Calculated properties

We ran r2SCAN+U+rVV10 shifted to the HSE06 gap on K3Ti2Br9 in #4 and found that its refractive index at long wavelengths is 1.87, its electronic permittivity is 3.51, its refractive index at 589 nm is 1.95, its birefringence at long wavelengths is 0.025, its birefringence at 589 nm is 0.037 and its onset of direct absorption at 1 per μm is 2.65 eV. We ran r2SCAN shifted to the HSE06 gap on CaAu(SeO3)2 in C2/c and found that its refractive index at long wavelengths is 1.98, its electronic permittivity is 3.93, its refractive index at 589 nm is 2.15, its birefringence at long wavelengths is 0.309, its birefringence at 589 nm is 0.658 and its onset of direct absorption at 1 per μm is 2.36 eV. We ran r2SCAN+rVV10 shifted to the HSE06 gap on Ca2MgAs2 in #36 and found that its refractive index at long wavelengths is 2.78, its electronic permittivity is 7.74, its refractive index at 589 nm is 3.19, its birefringence at long wavelengths is 0.029, its birefringence at 589 nm is 0.025 and its onset of direct absorption at 1 per μm is 2.27 eV. We ran r2SCAN shifted to the HSE06 gap on AcGaAlH in #156 and found that its refractive index at long wavelengths is 5.02, its electronic permittivity is 25.2, its refractive index at 589 nm is 4.10, its birefringence at long wavelengths is 0.013, its birefringence at 589 nm is 1.118 and its onset of direct absorption at 1 per μm is 1.03 eV. When NaLi2TlI4 in #121 is calculated with r2SCAN shifted to the HSE06 gap with spin–orbit coupling, the refractive index at long wavelengths is 1.86, the electronic permittivity is 3.47, the refractive index at 589 nm is 1.94, the birefringence at long wavelengths is 0.035, the birefringence at 589 nm is 0.041 and the Abbe number is 15. When CrSn2F11 in #45 is calculated with r2SCAN+U shifted to the HSE06 gap, the refractive index at long wavelengths is 1.56, the electronic permittivity is 2.45, the refractive index at 589 nm is 1.58, the birefringence at long wavelengths is 0.020, the birefringence at 589 nm is 0.021 and the Abbe number is 57. When NaAlNpO5 in #15 is calculated with r2SCAN shifted to the HSE06 gap, the refractive index at long wavelengths is 1.92, the electronic permittivity is 3.69, the refractive index at 589 nm is 1.97, the birefringence at long wavelengths is 0.055, the birefringence at 589 nm is 0.070 and the Abbe number is 24. When CdMn2TiO6 in #146 is calculated with r2SCAN+U shifted to the HSE06 gap, the refractive index at long wavelengths is 2.54, the electronic permittivity is 6.47, the refractive index at 589 nm is 3.65, the birefringence at long wavelengths is 0.099, the birefringence at 589 nm is 0.555 and the onset of direct absorption at 1 per μm is 2.08 eV.